Computed values

monoclinic Nb1 Si4 Ti1 (C2/m) by DFT (PBEsol) → formation energy -0.6 eV per atom
rhombohedral Fe1 Ni1 O6 Ti2 (R3) by DFT (PBEsol) → formation energy -2.2 eV per atom
La2Zn2CdGa2 (C2/m) by DFT-LDA → formation energy -0.5 eV per atom
VOF (Pnma) by HSE06 hybrid DFT → formation energy -3.0 eV per atom
tetragonal Ge2 Ir1 Ti2 (P4/mnc) by PET-MAD-S 1.6 (machine-learned potential) → formation energy -0.7 eV per atom
hexagonal Al1 Fe6 Ga1 Si4 (P6/mmm) by PET-OMat-S (machine-learned potential) → formation energy -0.3 eV per atom
tetragonal O1 P1 Rh1 Y1 (P4/nmm) by N12 (remark: doubtful: it includes the strain energy of another functional's geometry) → formation energy -2.1 eV per atom
tetragonal As4 Cd1 Ge1 Pb1 Zn1 (I-4) by DFT-LDA (remark: doubtful: it includes the strain energy of another functional's geometry) → formation energy 0.0 eV per atom
ScPtPdIn (F-43m) by DFT (PBEsol) → formation energy -0.9 eV per atom
monoclinic I4 Mo1 O1 Tl1 (C2) by r²SCAN+rVV10 (remark: not the ground state) → formation energy -1.0 eV per atom
cubic Hf1 Nb1 O6 Pb2 (Fm-3m) by HSE06 hybrid DFT (remark: doubtful: it includes the strain energy of another functional's geometry) → formation energy -2.3 eV per atom
orthorhombic Np1 Si1 (Cmcm) by DFT (PBEsol) → formation energy -0.3 eV per atom
HfZr2TiN4 (P4mm) by MS-PBEl (remark: doubtful: it includes the strain energy of another functional's geometry) → formation energy -1.7 eV per atom
WIr2Ga (P4/mmm) by PET-OMAD-S (machine-learned potential) → formation energy -0.4 eV per atom
Ti6As2O (C2/m) by r2SCAN meta-GGA → formation energy -1.3 eV per atom
rhombohedral In1 Sb1 Sn1 (R3m) by PET-MAD-S 1.6 (machine-learned potential) → formation energy 0.0 eV per atom
trigonal Ge1 Hg1 S1 (P3m1) by DFT (PBEsol) → formation energy -0.1 eV per atom
tetragonal Mo1 Pd1 V1 W1 (I4mm) by HSE06 hybrid DFT → formation energy -0.1 eV per atom
TiAs (P213) by DFT (PBEsol) → formation energy -0.9 eV per atom; vs measured: TiAs (P63/mmc): formation enthalpy = -35.8 kcal/mol, or -0.776 eV/atom (298 K)
hexagonal Au3 Cu3 Ga1 (P63/m) by SevenNet-0 (machine-learned potential) → formation energy -0.1 eV per atom
monoclinic Ni2 Se3 Te1 (C2/m) by MS0 (remark: doubtful: it includes the strain energy of another functional's geometry) → formation energy -0.3 eV per atom
trigonal As2 Ca2 Ra1 (P-3m1) by HSE06 hybrid DFT → formation energy -1.3 eV per atom
tetragonal Ca1 Ru1 Y2 (P4/mmm) by rev-vdW-DF2 (remark: doubtful: it includes the strain energy of another functional's geometry) → formation energy -0.2 eV per atom
Mg2HgZn2Se5 (R3m) by DFT (PBEsol) → formation energy -0.8 eV per atom